Simulation summary

HSE06 + spin-orbit coupling run on tetragonal MgBeSn₂As₄ [I4̄], holes in the valence band finished: Seebeck coefficient at 600 K (doping 1e+18 per cm³) = 558 μV/K, Seebeck coefficient at 600 K (doping 1e+19 per cm³) = 363 μV/K, Seebeck coefficient at 600 K (doping 1e+20 per cm³) = 189 μV/K, Seebeck coefficient at 600 K (doping 1e+21 per cm³) = 78 μV/K
HSE06 + spin-orbit coupling run on tetragonal La₅AgSe₈ [I4̄], holes in the valence band finished: Seebeck coefficient at 600 K (doping 1e+18 per cm³) = 700 μV/K, Seebeck coefficient at 600 K (doping 1e+19 per cm³) = 502 μV/K, Seebeck coefficient at 600 K (doping 1e+20 per cm³) = 304 μV/K, Seebeck coefficient at 600 K (doping 1e+21 per cm³) = 110 μV/K
r2SCAN + spin-orbit coupling run on Bi2WO6 [P42/mnm], holes finished: Seebeck coefficient at 600 K (doping 1e+18 per cm³) = 613 μV/K, Seebeck coefficient at 600 K (doping 1e+19 per cm³) = 417 μV/K, Seebeck coefficient at 600 K (doping 1e+20 per cm³) = 242 μV/K, Seebeck coefficient at 600 K (doping 1e+21 per cm³) = 133 μV/K
HSE06 + spin-orbit coupling run on rhombohedral Ag₂GeTeO₆ [R3], holes in the valence band finished: Seebeck coefficient at 600 K (doping 1e+18 per cm³) = 803 μV/K, Seebeck coefficient at 600 K (doping 1e+19 per cm³) = 605 μV/K, Seebeck coefficient at 600 K (doping 1e+20 per cm³) = 406 μV/K, Seebeck coefficient at 600 K (doping 1e+21 per cm³) = 209 μV/K
r2SCAN + spin-orbit coupling run on rhombohedral BaSrCr₂O₈ [R3̄], electrons in the conduction band (remark: The electrons are so heavy that they may hop rather than move in bands, which the calculation assumes) finished: Seebeck coefficient at 600 K (doping 1e+18 per cm³) = -875 μV/K, Seebeck coefficient at 600 K (doping 1e+19 per cm³) = -677 μV/K, Seebeck coefficient at 600 K (doping 1e+20 per cm³) = -478 μV/K, Seebeck coefficient at 600 K (doping 1e+21 per cm³) = -279 μV/K
r2SCAN + spin-orbit coupling run on orthorhombic Mg₂SnGeN₄ [Pmn2₁], electrons in the conduction band finished: Seebeck coefficient at 600 K (doping 1e+18 per cm³) = -381 μV/K, Seebeck coefficient at 600 K (doping 1e+19 per cm³) = -193 μV/K, Seebeck coefficient at 600 K (doping 1e+20 per cm³) = -62 μV/K
r2SCAN + spin-orbit coupling run on monoclinic Bi₂Si₂O₇ [C2/m], holes in the valence band finished: Seebeck coefficient at 600 K (doping 1e+18 per cm³) = 653 μV/K, Seebeck coefficient at 600 K (doping 1e+19 per cm³) = 455 μV/K, Seebeck coefficient at 600 K (doping 1e+20 per cm³) = 261 μV/K, Seebeck coefficient at 600 K (doping 1e+21 per cm³) = 94 μV/K
r2SCAN + spin-orbit coupling run on Li8SnO6 [R-3], holes finished: Seebeck coefficient at 600 K (doping 1e+18 per cm³) = 860 μV/K, Seebeck coefficient at 600 K (doping 1e+19 per cm³) = 661 μV/K, Seebeck coefficient at 600 K (doping 1e+20 per cm³) = 463 μV/K, Seebeck coefficient at 600 K (doping 1e+21 per cm³) = 267 μV/K
r2SCAN + spin-orbit coupling run on monoclinic Cu₂CdSiSeS₃ [Cm], electrons in the conduction band finished: Seebeck coefficient at 600 K (doping 1e+18 per cm³) = -379 μV/K, Seebeck coefficient at 600 K (doping 1e+19 per cm³) = -192 μV/K, Seebeck coefficient at 600 K (doping 1e+20 per cm³) = -66 μV/K
HSE06 + spin-orbit coupling run on LaBO3 [Pnma], electrons finished: Seebeck coefficient at 600 K (doping 1e+18 per cm³) = -777 μV/K, Seebeck coefficient at 600 K (doping 1e+19 per cm³) = -578 μV/K, Seebeck coefficient at 600 K (doping 1e+20 per cm³) = -381 μV/K, Seebeck coefficient at 600 K (doping 1e+21 per cm³) = -188 μV/K
r2SCAN + spin-orbit coupling run on cubic Tl₃VS₄ (thallium vanadium sulfide) [I4̄3m], electrons in the conduction band finished: Seebeck coefficient at 600 K (doping 1e+18 per cm³) = -791 μV/K, Seebeck coefficient at 600 K (doping 1e+19 per cm³) = -593 μV/K, Seebeck coefficient at 600 K (doping 1e+20 per cm³) = -395 μV/K, Seebeck coefficient at 600 K (doping 1e+21 per cm³) = -199 μV/K
r2SCAN + spin-orbit coupling run on orthorhombic Sr₄RhNbO₈ [Cmmm], holes in the valence band finished: Seebeck coefficient at 600 K (doping 1e+18 per cm³) = 724 μV/K, Seebeck coefficient at 600 K (doping 1e+19 per cm³) = 526 μV/K, Seebeck coefficient at 600 K (doping 1e+20 per cm³) = 328 μV/K, Seebeck coefficient at 600 K (doping 1e+21 per cm³) = 139 μV/K